First-principles data

HSE06 hybrid DFT predicts that tetragonal Pu1 Rh2 Si2 (space group I4/mmm) (biaxially strained by +1% in the (100) plane) (remark: not the ground state) has a density of states N(E) averaged over approximately EF ± 0.2 eV of 0.298 states/eV per atom, a degree of spin polarisation around EF of 0.18 % and a maximum site-projected spin moment of 4.872 μ_B.

HSE06 hybrid DFT predicts that orthorhombic Nb2 Ni3 Pt1 (space group Pmm2) has a density of states N(E) averaged over approximately EF ± 0.2 eV of 0.455 states/eV per atom.

GAM gives rhombohedral As1 Lu2 Sb1 (space group R-3m) a density of states N(E) averaged over approximately EF ± 0.2 eV of 0.178 states/eV per atom and an average vF of 6.985 10⁵ m/s.

DFT (PBEsol) predicts that cubic Co1 Pt1 Ti1 Zn1 (space group F-43m) (remark: not the ground state) has a density of states N(E) averaged over approximately EF ± 0.2 eV of 0.476 states/eV per atom, an average vF of 3.235 10⁵ m/s, a degree of spin polarisation around EF of 43.46 %, a G_VRH of 57.51 GPa, a Young's modulus E in the Hill approximation of 157.2 GPa and a second-order elastic constant C11 of 227.0 GPa.

HSEsol gives orthorhombic Ge1 Pd1 Ru3 Si2 Zr2 (space group Amm2) (remark: doubtful: the average over energy may be far from the value at the Fermi level itself, and can even change the other way) a density of states N(E) averaged over approximately EF ± 0.2 eV of 0.441 states/eV per atom.

SCAN gives tetragonal Ni2 Pd1 Rh1 Sn2 (space group P4mm) a density of states N(E) averaged over approximately EF ± 0.2 eV of 0.461 states/eV per atom.

PBEsol+SOC gives T′-phase La2CuO4 (remark: doubtful: the average over energy may be far from the value at the Fermi level itself, and can even change the other way) a density of states N(E) averaged over approximately EF ± 0.2 eV of 0.137 states/eV per atom.

DFT (PBEsol) predicts that Ca2Fe2N3 (space group C2/m) (-2.4% uniaxial strain along [010]) has a density of states N(E) averaged over approximately EF ± 0.2 eV of 0.592 states/eV per atom, an E_strain of 3.151 meV/atom and a uniaxial tensile stress (negative in compression) of -3.410 GPa.

optB86b-vdW gives LuIn4 (space group P21/m) a density of states N(E) averaged over approximately EF ± 0.2 eV of 0.483 states/eV per atom.

r2SCAN meta-GGA predicts that rhombohedral C1 Ga1 Hf2 (space group R3m) (remark: doubtful: the average over energy may be far from the value at the Fermi level itself, and can even change the other way) has a density of states N(E) averaged over approximately EF ± 0.2 eV of 0.240 states/eV per atom.

HSE06 hybrid DFT gives trigonal Ag2 Ni1 (space group P-3m1) a density of states N(E) averaged over approximately EF ± 0.2 eV of 0.443 states/eV per atom and an average vF of 6.698 10⁵ m/s.

TASK predicts that IrNi2Sn (space group P4/mmm) has a density of states N(E) averaged over approximately EF ± 0.2 eV of 0.948 states/eV per atom and an average vF of 2.314 10⁵ m/s.